Calculated properties

alpha-alumina (space group No. 167), pair made of Zn substituting for Al and Ga substituting for Al (Zn_{Al}–Ga_{Al}), charge +1, spin 1, about C1 symmetry, nucleus: O with 3 Al at 1.89 to 2.03 Å and 1 Zn at 2.23 Å, with the most spin
functional: hybrid DFT (HSE06)
remark: HSE06, which gave the structure, may spread the hole too far
isotropic ¹⁷O hyperfine coupling a: -19.1 MHz
axial ¹⁷O hyperfine coupling b (A∥ = a + 2b): -48.6 MHz
quadrupole coupling eQVzz/h of ¹⁷O: -10.6 MHz
field-gradient asymmetry η: 0.25
net spin on the atom (in its Voronoi cell): 0.600 electrons
net s spin on the atom (in its PAW sphere): 0.009 electrons